Simulation summary

## GaAs with 2.3×10¹³ cm⁻³ Ge at +0.6% strain
effective-mass theory with HSE06 parameters and dopant level, in ionisation statistics results
freeze-out temperature: 36.8 K